product adduct in the gas-phase ligand-exchange reaction of NbF₅ with SiH(CH₃)₃ to give NbHF₄ and SiF(CH₃)₃, singlet
functional: r2SCAN-D4//ωB97X-D3(BJ)
remark: not checked against measurements
enthalpy change from the free reactants at 298 K: -21.8 kJ mol⁻¹

the reactant complex of the gas-phase abstraction Rh(C2H4)2(acac) + CH3 → Rh(CH3C(O)CHC(CH2)O)(C2H4)2 + CH4, doublet; acac: acetylacetonate
functional: r2SCAN-D4//ωB97X-D3(BJ)
remark: not checked against measurements
enthalpy change from the free reactants at 298 K: -55.0 kJ mol⁻¹